Computed values

Task: estimate the B2GP-PLYP-D3(BJ)//ωB97X-D3(BJ) result for gaseous Hf(NHMe)4 (name: tetrakis(methylamido)hafnium) (remark: not checked against measurements).
Answer: vertical ionization energy 8.06 eV and adiabatic ionization energy 7.34 eV

Q: What does r2SCAN give for a Ga atom (bonded to 4 O at 1.82 to 1.92 Å) in amorphous multicomponent oxide with In, Ga and Zn cations in a mole ratio of 2:1:2 (no defects, quench #1) (remark: such values missed their lab check; a learned potential made the glass)?
A: The quadrupole coupling C_Q of ⁷¹Ga is 16.7 MHz and the field-gradient asymmetry η is 0.68.

Q: What does r2SCAN+rVV10 give for initially unpassivated iridium (100) surface with hydrogen adsorbed to an areal density of 20.4 atoms/nm² (1.18 nm² slab cell)?
A: The mean Bader charge before the modification (surface Ir bonded to 3 H of the added atoms) is -0.06 e, the mean Bader charge after the modification (surface Ir bonded to 3 H of the added atoms) is 0.14 e, the mean length of the intact back bonds to Ir before the modification (surface Ir bonded to 3 H of the added atoms) is 2.673 Å and the mean length of the intact back bonds to Ir after the modification (surface Ir bonded to 3 H of the added atoms) is 2.704 Å.

Q: What does transition-state theory on r2SCAN+rVV10 give for HfCl4 adsorbed on a full inhibitor layer of (dimethylamino)trimethylsilane (bound by SiMe3(NMe2) → SiC5H14N* + ½ H2; 2.0 per nm²) on clean (0001) surface of cobalt (lateral cell area 1.47 nm², under 10 Pa of gas) (remark: not checked against measurements; it binds more strongly between the inhibitors; with estimated vibrations)?
A: The log10 of the equilibrium fractional coverage by the intact molecule, ignoring reactions (250 °C) is -7.4.

Q: What does LAK + Boltzmann transport give for Al-terminated CsCl-type RuAl(100) with 16.1 O atoms per nm², deposited at random and annealed (mean of 2 samples, 142 Å² surface cell) (remark: the same calculation in r2SCAN missed its lab check on pure metals; a wider cell would probably scatter more)?
A: The diffuseness 1 - p of electron scattering (share of drift momentum lost, 0 if specular) is 0.461 and the added resistivity times thickness per surface of a thick film is 3.79 μΩ cm nm.

Task: estimate the rev-vdW-DF2 result for the reaction Cu(acac)2* + O* → Cu(CH3C(O)CHC(CH2)O)(acac)* + OH* on Cu(111) (acac: acetylacetonate) (remark: this method missed its lab check; the barrier may be too low, as DFT didn't follow the whole path; a lower minimum lies just before the saddle).
Answer: activation barrier from the separately adsorbed reactants 0.40 eV

Q: What does transition-state theory on r2SCAN+rVV10 give for the reaction Si-CH3 + H2 → Si-H + CH4 of one molecule with one Si-CH3 bond in organosilicate glass (SiCOH) with two methyl groups to three Si (modelled as Si27C18O45H54) (at one 1.84 Å bond picked for a low transition state, with the attacked Si bonded to 3 O and 1 C, and the leaving C to 3 H and 1 Si at angles of 110°, 111° and 112° to the bond) (remark: not checked against measurements; the glass is a bond-switching model; other bonds change too; no tunnelling or back reaction)?
A: The log10 of the prefactor in s⁻¹ (including the zero-point term, 900 °C) is 9.5.

Q: What does rev-vdW-DF2 give for Mo(111) with one Mo atom 0.7 Å below the surface replaced by C (C shifts off the site during geometry optimization) (remark: this method missed its lab check on pure metals; a host atom moved far off its site; metastable, as a structure with a displaced host atom lies lower)?
A: The substitution energy (C taken from gaseous CH4 minus 2 H2, Mo returned to solid Mo) is 2.13 eV and the segregation energy (from the like site 5.2 Å deep, negative if this site is favored) is -1.66 eV.

Q: What does r2SCAN+rVV10 give for one W atom on free-standing monolayer 1H-WSe2 with one W vacancy (at its adsorption site for approach from above) (remark: this method missed its lab check)?
A: The height above the sheet's mid-plane is 0.00 Å.

Task: estimate the DD-r2SCAN result for O-site P (P(O)) in alpha-Al2O3 (R-3c) (spin-polarized, total moment 0 μB at charge state +3 and 1 μB at charge state +2, not the lowest-energy structure but a metastable one at charge state +2) (remark: it has rearranged away from the named sites; one charge is never the lowest (negative U)).
Answer: transition level above valence band (+3/+2) 5.71 eV and transition level below conduction band (+3/+2) 4.44 eV

Q: What does r2SCAN+rVV10 give for the reaction Si2H6(g) → SiH3* + SiH3* (dissociative adsorption) at the two atoms of one dimer (bare Ge and bare Ge) on Cl/Ge(001)-(2×1), Cl-covered everywhere but the reaction site (in-plane supercell area 2.56 nm²) (remark: not checked against measurements)?
A: The adsorption energy before reaction (negative if bound) is -0.95 eV and the reaction energy (from the separated reactants to the product) is -2.23 eV.

Q: What does PBEsol ΔSCF on r2SCAN geometries give for O-site N (N(O)) in beta-Ga2O3 (charge -1, on the O site with 4 Ga at 1.87 to 2.07 Å, atom: Ga with 1 N at 1.85 Å and 3 O at 1.87 Å, 1.8 Å from the defect) (remark: such values missed their lab check, which had only other elements)?
A: The core-level Ga 2p binding-energy shift (relative to the same site in the perfect crystal) is -0.84 eV and the core-level Ga 2p binding-energy shift (relative to the mean over Ga's sites in the perfect crystal) is -0.77 eV.

Task: estimate the scalar-relativistic PBE0 result for an isolated pair of neutral Ar and Nb atoms (lowest electronic state found, relative to the separate atoms) (remark: not checked against measurements).
Answer: interaction energy (0.6 Å apart) 784.7 eV, interaction energy (0.7 Å apart) 487.1 eV, interaction energy (0.8 Å apart) 309.8 eV, interaction energy (0.9 Å apart) 197.3 eV, interaction energy (1 Å apart) 127.8 eV and interaction energy (1.1 Å apart) 85.34 eV

Task: estimate the rev-vdW-DF2 result for the reaction Pt(MeCp)(CH3)3* + H* → Pt(MeCp)(CH3)2* + CH4* on Si-terminated PtSi(011) (axes b < a < c) (remark: this method missed its lab check).
Answer: activation barrier from the separately adsorbed reactants 1.07 eV

Task: estimate the dielectric-dependent range-separated hybrid r2SCAN result for h-BN (monolayer, free-standing), defect: Be_B (remark: the conduction band edge is a weakly bound state; such values missed their lab check).
Answer: transition level below conduction band (0/-1) 5.33 eV

Task: estimate the detailed balance with unit sticking on rev-vdW-DF2 result for AlCpCl2 adsorbed on Al-terminated γ-TiAl(110) (remark: this method missed its lab check on binding energies).
Answer: log10 of the desorption rate constant in s⁻¹ (200 °C) -3.4, log10 of the desorption rate constant in s⁻¹ (300 °C) 0.2 and log10 of the desorption rate constant in s⁻¹ (400 °C) 2.7

Q: What does PBEsol give for monoclinic HfO2 (P21/c) (monoclinic baddeleyite, a < b < c, β = 100°, under (100) biaxial tension with equal in-plane strains and zero out-of-plane normal stress)?
A: The mean in-plane true stress (at 5.5% biaxial strain) is 14.6 GPa and the mean in-plane true stress (at 6% biaxial strain) is -4.98 GPa.

Q: What does r2SCAN+rVV10 give for a surface W atom (bonded to 10 W, and to F of the adsorbate; level with the adsorbate-free surface's top heavy atom; one of 5 alike) beside reacted SF6 (split into FS (on W) and 5 × F (on W)) on pristine tungsten (110) substrate (0.88 nm⁻² coverage) (remark: other products may be lower)?
A: The shortest bond length W-W is 2.62 Å, the longest bond length W-W is 3.19 Å and the bond length W-F (to the adsorbate) is 2.25 Å.

Q: What does HSE06 give for a B–B defect pair (B(C)–B(Si)) in 3C-SiC (F-43m) (minimum-energy configuration at every charge state) (remark: a charge isn't stable at this strain; not checked against measurements)?
A: The change in formation energy at +2% biaxial strain in the (001) plane in the most favourable orientation (charge +1, Fermi level at the valence band top) is 79 meV.

Task: estimate the HSE06 ΔSCF on r2SCAN geometries result for an O atom (of a hydroxyl; neighbours In at 2.23 Å (which has 6 O), In at 2.25 Å (6 O), In at 2.36 Å (6 O); H at 0.989 Å; 0.99 Å from the defect) at interstitial H (charge +1; as a hydroxyl; nearest metals In at 2.6 Å, In at 2.7 Å, In at 2.8 Å, In at 2.9 Å and In at 3.0 Å) in indium gallium oxide (amorphous, 3 In per 1 Ga) (remark: a learned potential made the glass; includes a lasting rearrangement of the glass; without the cell's charged background, about 0.2 eV higher per unit of positive charge).
Answer: core-level O 1s binding-energy shift (relative to its element's mean in the defect-free film) 1.17 eV

Task: estimate the ωB97M-V//ωB97X-D3(BJ) result for the gas-phase dissociation CuCp(NCMe)⁻ (rearranged) → Cu(NCMe) + Cp⁻ (NCMe: acetonitrile) (remark: not checked against measurements).
Answer: dissociation energy at 0 K 1.65 eV

Q: What does PBE0-D3(BJ)//ωB97X-D3(BJ) give for gaseous Re(O)H⁺ (doublet, cation of: hydridooxorhenium) (remark: a ground state's spin is unsure)?
A: The electronic energy of the quartet relative to the doublet is -0.03 eV.

Q: What does HSE06 give for near-interface V_N, Si3N4 on the polar faces of GaN (Si3N4/GaN interface #1 (Ga-polar, (0001)), 1.2 Å on the amorphous Si3N4 side, bonded to 1Ga+2Si) (remark: one site in one model; a metastable level; the glass itself may hold the carrier; this method missed its lab check; includes rebonding)?
A: The vertical level above valence band of GaN (charge +2 to +1) is 2.16 eV, the relaxation energy after the vertical transition (charge +2 to +1) is 1.61 eV and the mass-weighted displacement ΔQ between the charge states (+2/+1) is 7.3 amu^½ Å.

Q: What does PBEsol on rescaled r2SCAN geometries give for interstitial F in TaC (Fm-3m) (F takes a site of C and pushes that atom out, under 1 bar of F2, if no compound forms) (remark: not checked against measurements)?
A: The log10 of the solubility in F atoms per host atom (100 °C) is -42.4, the log10 of the solubility in F atoms per host atom (400 °C) is -24.9 and the log10 of the solubility in F atoms per host atom (800 °C) is -16.7.